DFT results

- calcium tin oxide (Ca2Sn3O8) [C2/m]: r²SCAN elastic shear modulus 51 GPa, elastic modulus 135 GPa
- chromium zirconium telluride (CrZrTe4) [P2/m]: r²SCAN+rVV10 formation energy per atom -0.68 eV/atom
- ilmenite NaSbO3 [R-3]: r²SCAN+rVV10 ρ 5.01 g cm⁻³, decomposition energy ΔEd (compound minus competing phases) -75 meV per atom, E_coh 4.33 eV/atom [measured: density 4.8 g/cm³ (powder, commercial grade, about 95% pure)]
- gallium iridium oxide (Ga2IrO6) [Pnnm]: r²SCAN elongation of the equilibrium crystal shape 1.09, flatness of the Wulff polyhedron 1.447, weighted surface energy of the Wulff shape 0.70 J/m2, 5 nm particle formation energy -1.297 eV/atom
- zirconium nickel nitride (Zr3NiN) [Cmcm], (023)-oriented surface, non-spin-polarized: r²SCAN surface formation energy 2.12 J/m2
- WO2ClF [Cc]: r²SCAN+D4 ρ 5.12 g cm⁻³, decomposition energy ΔEd (compound minus competing phases) 19 meV per atom
- Li2Mn4N3 [P21/c]: r²SCAN magnetic moment per atom 0.00 μB per atom
- CaPt4Ga2 [P42/mnm], neutral Ga vacancy, Ga-rich: r²SCAN E_form 2.35 eV
- V5SiC2 [I4/mcm]: r²SCAN elastic shear modulus 184 GPa, elastic modulus 446 GPa
- Hf3GeN [Cmcm], (130) surface: r²SCAN ΔE_F* (r2SCAN) -2.876 eV
- barium silver telluride (BaAg2Te2) [Pnma]: HSE06 calculated Eg 1.48 eV
- Ti2Eu2O7 pyrochlore: r²SCAN ρ 6.40 g cm⁻³, decomposition energy ΔEd (compound minus competing phases) -22 meV per atom, E_coh 6.40 eV/atom [measured: density 6510 kg/m³]
- SrMgGa4 intermetallic [P-6m2]: r²SCAN formation energy per atom -0.38 eV/atom
- N16S15F48Te [Cm]: HSE06+D3 bandgap calculated with spin–orbit coupling (SOC) 3.82 eV, ρ 2.28 g cm⁻³, decomposition energy ΔEd (compound minus competing phases) 515 meV per atom
- Sr16Rh8Ta7SbO48 [I4/m], (001) surface: r²SCAN (remark: may be polar) surface formation energy 1.41 J/m2
- scandium telluride (Sc5Te8) [C2/m], (11-1)-oriented surface: r²SCAN (remark: on (11−1), N next to Sc, H to Sc and Te) dissociation barrier of adsorbed NH3 (r2SCAN) 2.12 eV, r2SCAN NH3(g) dissociative chemisorption barrier 0.93 eV, energy of dissociatively adsorbed NH3 with adjacent fragments, using the r²SCAN functional 0.87 eV, ETS(NH3 dissociation, r²SCAN) 0.928 eV